According to DFT (r2SCAN), Zr2VMn3 in P63/mmc has a Zr 4d electron count per atom (filled states) of 3.2, a centre of gravity of the occupied Zr 4d states with respect to the Fermi energy of -1.84 eV, a V 3d electron count per atom (filled states) of 3.9, a centre of gravity of the occupied V 3d states with respect to the Fermi energy of -1.81 eV, a Mn 3d electron count per atom (filled states) of 5.7 and a centre of gravity of the occupied Mn 3d states with respect to the Fermi energy of -2.34 eV.
At the DFT (r2SCAN) level, Au2ZrGe in P4/mmm shows a Ge 4p electron count per atom (filled states) of 3.0 and a centre of gravity of the occupied Ge 4p states with respect to the Fermi energy of -3.16 eV.
At the r2SCAN+rVV10 level, Na3SrEu2Sb2As in Amm2 shows a Eu 5d electron count per atom (filled states) of 1.4, a Eu 4f electron count per atom (filled states) of 7.0, a centre of gravity of the occupied Eu 4f states with respect to the Fermi energy of -0.31 eV, a Sb 5s electron count per atom (filled states) of 1.6, a centre of gravity of the occupied Sb 5s states with respect to the Fermi energy of -9.19 eV and a Sb 5p electron count per atom (filled states) of 4.3.
According to DFT (r2SCAN), Ba2ZrTcO6 in Fm-3m has a Ba 5p electron count per atom (filled states) of 5.9, a Ba 5p-band center vs. VBM (occupied states) of -12.03 eV, a Zr 4d electron count per atom (filled states) of 1.9, a Zr 4d-band center vs. VBM (occupied states) of -4.43 eV, a Tc 4d electron count per atom (filled states) of 4.7 and a Tc 4d-band center vs. VBM (occupied states) of -3.60 eV.
According to DFT (r2SCAN), Y2Rh3Ge5 in Ibam has an Y 4d electron count per atom (filled states) of 2.1, a centre of gravity of the occupied Y 4d states with respect to the Fermi energy of -2.75 eV, a Rh 4d electron count per atom (filled states) of 8.4, a centre of gravity of the occupied Rh 4d states with respect to the Fermi energy of -3.09 eV, a Ge 4s electron count per atom (filled states) of 1.3 and a centre of gravity of the occupied Ge 4s states with respect to the Fermi energy of -9.21 eV.
At the r2SCAN+rVV10 level, C14H15N5O6 in Pc shows a N 2p electron count per atom (filled states) of 3.1 and a N 2p-band center vs. VBM (occupied states) of -5.38 eV.
At the DFT (r2SCAN) level, CaZr4Ru5 in P4/mmm shows a Zr 4d electron count per atom (filled states) of 2.9, a centre of gravity of the occupied Zr 4d states with respect to the Fermi energy of -2.59 eV, a Ru 4d electron count per atom (filled states) of 7.5 and a centre of gravity of the occupied Ru 4d states with respect to the Fermi energy of -2.17 eV.
According to DFT (r2SCAN), BaZr3O4F6 in Fm-3m has a F 2p electron count per atom (filled states) of 5.6 and a F 2p-band center vs. VBM (occupied states) of -3.39 eV.
At the r2SCAN+U level, Tl2HgNpBr8 in P2/m shows a Tl 6s electron count per atom (filled states) of 2.0, a Tl 6s-band center vs. VBM (occupied states) of -3.45 eV, a Tl 6p electron count per atom (filled states) of 0.7, a Hg 5d electron count per atom (filled states) of 9.9, a Hg 5d-band center vs. VBM (occupied states) of -5.90 eV and a Np 6d electron count per atom (filled states) of 2.2.
At the DFT (r2SCAN) level, Ga3Ge in P63/mmc shows a Ge 4p electron count per atom (filled states) of 2.4 and a centre of gravity of the occupied Ge 4p states with respect to the Fermi energy of -3.74 eV.
At the DFT (r2SCAN) level, Lu15YO24 in C2 shows an O 2p electron count per atom (filled states) of 4.9 and an O 2p-band center vs. VBM (occupied states) of -2.07 eV.
According to r2SCAN+U, Cs2Co3F8 in C2/m has a Cs 5p electron count per atom (filled states) of 6.0, a Cs 5p-band center vs. VBM (occupied states) of -6.99 eV, a Co 3d electron count per atom (filled states) of 7.1, a Co 3d-band center vs. VBM (occupied states) of -2.40 eV, a F 2p electron count per atom (filled states) of 5.8 and a F 2p-band center vs. VBM (occupied states) of -3.89 eV.